Simulation summary

formula & symmetry & system & functional & result \\
\hline
rutile GeO$_{2}$ & - & -4.5% uniaxial deformation along [001] & PBE & energy relative to the unstrained cell 27.28 meV/atom; uniaxial stress, positive in tension -20.75 GPa \\
Ti$_{2}$Sn$_{3}$S$_{5}$Se$_{5}$ & P3m1, No. 156 & (0001)-plane biaxial strain: +3%, cell clamped out of plane & PET-OMAD-S+D3(BJ) (machine-learned potential) & energy relative to the unstrained cell 17.39 meV/atom; mean in-plane stress, positive in tension 4.214 GPa \\
Pb$_{2}$FeNbO$_{6}$ & P4/mmm, No. 123 & shear strain of +3% between the [001] and [100] directions & PET-OMat-S (machine-learned potential) & energy relative to the unstrained cell 2.225 meV/atom; shear stress 1.924 GPa \\
Pb3ZrTi2O9 & P4mm & +2% biaxial strain in the (001) plane & PBEsol & energy relative to the unstrained cell 5.901 meV/atom; mean in-plane stress, positive in tension 3.853 GPa \\
ordered Hf$_{0.6}$Zr$_{0.4}$N & R-3m, No. 166 & +3% uniaxial deformation along [010], cell otherwise fixed & PET-OMat-S (machine-learned potential) & energy relative to the unstrained cell 12.99 meV/atom; uniaxial stress, positive in tension 11.35 GPa \\
ordered Bi$_{2}$PTe$_{2.5}$Se$_{0.5}$ & P3m1, No. 156 & (10-10) biaxial strain, ε = -2% & optB88-vdW & energy relative to the unstrained cell 5.957 meV/atom; mean in-plane stress, positive in tension -1.555 GPa \\
ordered GaTe$_{0.25}$Se$_{0.5}$S$_{0.25}$ & R3m, No. 160 & (0001) biaxial strain, ε = +2.4% & CHGNet 0.3.0+D3(BJ) (machine-learned potential) & energy relative to the unstrained cell 3.710 meV/atom; mean in-plane stress, positive in tension 1.206 GPa \\
WMoS4 & - & sheet, +1.5% biaxial strain in its plane & PBEsol & energy relative to the unstrained cell 6.644 meV/atom; mean in-plane stress, positive in tension 2.540 N/m \\